Simulation summary

At the optB88-vdW//rev-vdW-DF2 level, the reaction TiCpCl3* → TiCpCl2* + Cl* on Al-terminated γ-TiAl(110) precovered with 17.5 Al per nm² (1.37 nm² cell) (remark: the same calculation in rev-vdW-DF2 missed its lab check on clean surfaces' barriers; an adsorbed state may be short-lived) shows an activation energy from the adsorbed reactant of 0.07 eV.
According to RPBE//rev-vdW-DF2, the reaction Al(N(CH3)2)2I* → Al(N(CH3)2)I* + N(CH3)2* on Al/Cu-terminated θ-CuAl2(101) has an activation energy from the adsorbed reactant of 0.52 eV and a saddle-point energy with respect to the gaseous reactant of -0.38 eV.
According to optB88-vdW//rev-vdW-DF2, formation of cyclo[CCCHCHCHCH]* and O* from cyclo[C(O)CCHCHCHCH]* on the Ir(100) facet (remark: the same calculation in rev-vdW-DF2 missed its lab check) has an activation energy from the adsorbed reactant of 1.16 eV.
According to rev-vdW-DF2, the surface reaction SiH(CH3)3_ads → SiH(CH3)2_ads + CH3_ads on Ru(0001) with a Cl precoverage of 5.9 × 10¹⁴ atoms/cm² (1.02 nm² cell) (remark: this method missed its lab check on clean surfaces' barriers; the barrier may be too high, as the path starts above the reactants' lowest state; only an estimate, as no saddle converged) has an activation energy from the adsorbed reactant of 0.67 eV.
According to r2SCAN+rVV10//rev-vdW-DF2, the reaction Ni(tmeda)(C2H5)Cl* → Ni(tmeda)Cl* + C2H5* on Al-terminated Ni2Al3(10-11) (tmeda: tetramethylethylenediamine) (remark: the same calculation in rev-vdW-DF2 missed its lab check; a bond is so stretched that an adsorbate may be little more than its pieces; a pose with a barely broken bond is lower) has an activation energy from the adsorbed reactant of 0.37 eV.
At the r2SCAN+rVV10//rev-vdW-DF2 level, MoCl5* → MoCl4* + Cl* on Mo(321) precovered with 5.4 Si/nm² (1.11 nm² cell) (remark: the same calculation in rev-vdW-DF2 missed its lab check on clean surfaces' barriers; an adsorbed state may be short-lived; it may split as it lands) shows an activation energy from the adsorbed reactant of 0.06 eV.
According to r2SCAN+rVV10//rev-vdW-DF2, the SiCl2SiCl3–Cl bond-breaking step Si2Cl6* → SiCl2SiCl3* + Cl* on Ni-terminated δ-Ni2Si(100) (b < a < c) with 13.4 Si nm⁻² preadsorbed (1.05 nm² cell) (remark: the same calculation in rev-vdW-DF2 missed its lab check on clean surfaces' barriers; the saddle is mainly another motion than the bond's breaking) has an activation energy from the adsorbed reactant of 0.52 eV and a saddle-point energy with respect to the gaseous reactant of -0.09 eV.
According to rev-vdW-DF2, the reaction RhF6* → RhF5* + F* on Si-terminated MnP-type RhSi(011) (axes b < a < c) precovered with 3.8 N(CH3)2 per nm² (1.58 nm² cell) (remark: this method missed its lab check on clean surfaces' barriers; the layer rearranges into a higher form than its reference, and a lower one may exist) has an activation energy from the adsorbed reactant of 0.24 eV.
At the r2SCAN+rVV10//rev-vdW-DF2 level, the reaction SiH3CH3* → SiH2CH3* + H* on Si-terminated Mo3Si(110) precovered with 5.9 I per nm² (1.35 nm² cell) (remark: the same calculation in rev-vdW-DF2 missed its lab check on clean surfaces' barriers; the layer rearranges into a higher form than its reference, and a lower one may exist; getting through the layer probably has a higher barrier) shows an activation energy from the adsorbed reactant of 0.37 eV, an activation barrier for the back reaction starting from separately adsorbed products of 0.22 eV and a saddle-point energy with respect to the gaseous reactant of 0.14 eV.
At the rev-vdW-DF2 level, the reaction N2H4* → 2 NH2* on Rh(211) precovered with 1.7 (MeCp) per nm² (1.78 nm² cell) (remark: this method missed its lab check on clean surfaces' barriers; the layer has a lower arrangement that the search missed) shows an activation energy from the adsorbed reactant of 0.44 eV and an activation barrier for the back reaction starting from separately adsorbed products of 2.67 eV.
At the optB88-vdW//rev-vdW-DF2 level, CH2CHCCH(ads) → CHCHCCH(ads) + H(ads) on tetragonal MoSi2(110) (Mo/Si termination) (remark: the same calculation in rev-vdW-DF2 missed its lab check) shows an activation energy from the adsorbed reactant of 0.67 eV and a saddle-point energy with respect to the gaseous reactant of -2.60 eV.
At the r2SCAN+rVV10//rev-vdW-DF2 level, the bond-breaking step that turns adsorbed RuH2(PF3)3 into adsorbed RuH(PF3)3 plus hydrogen adatom on Al/Ru-terminated RuAl(110) (remark: the same calculation in rev-vdW-DF2 missed its lab check; the slab's lower magnetic state isn't used; the top lies below the separated reactants or products) shows an activation energy from the adsorbed reactant of -0.01 eV.